Simulation summary

RuAl (Pm-3m, No. 221), solute Co atoms, chemical-potential range limited by precipitation of the pure elements or by vacancies forming spontaneously, without other compounds as competing phases | optB86b-vdW on r2SCAN geometries (remark: the same calculation in r2SCAN missed its lab check; this route is in doubt) | activation energy for Ru-vacancy-mediated diffusion at equilibrium under Ru-rich conditions, referenced to the most stable site 3.85 eV | equilibrium activation energy for diffusion by the Al vacancy mechanism, relative to its most stable site (Ru-rich limit) 6.03 eV | equilibrium activation energy for diffusion by the Ru vacancy mechanism, relative to its most stable site (Al-rich limit) 2.59 eV | activation energy for Al-vacancy-mediated diffusion at equilibrium under Al-rich conditions, referenced to the most stable site 9.80 eV